DFT results

* the gas-phase dissociative ionization e⁻ + pyrazine → C4H3N2 (SMILES [c]1cnccn1) + H⁺ + 2 e⁻: PBE0-D3(BJ)//ωB97X-D3(BJ) thermochemical threshold energy at 0 K 18.08 eV
* reaction Ru(C2H5)Cp(CO)2* → Ru(cyclo[CCHCHCHCH])(C2H5)(CO)2* + H* on Ru(0001) precovered with 3.1 C2H5 per nm², 1.59 nm² of surface per periodic cell: rev-vdW-DF2 C-H distance in the transition state (breaking bond) 1.46 Å, magnitude of the transition state's imaginary frequency (rigid slab) 705 cm-1, net Bader charge on the adsorbate in the transition state -1.29 e, zero-point correction to the forward barrier -0.18 eV